{"formula": "gas-phase dissociation SnMe(NMe2)⁺ → SnMe⁺ + NMe2", "xc": "ωB97M-V//ωB97X-D3(BJ)", "remark": "not checked against measurements", "dissociation energy at 0 K [eV]": 1.90}
{"formula": "Mo", "sg": "Im-3m", "case": "step along [01-1] (that of faces tilted towards (111)) on the (211) surface, unreconstructed, one layer high", "xc": "r²SCAN+rVV10 on rescaled PBEsol geometries", "remark": "this method missed its lab check; not converged with the slab's thickness or the k-mesh; depends on the convention for the terraces' area, here their perpendicular projection; not resolved from 1", "ratio of step energies (this one's per length to that of the step along [-111])": 1.03}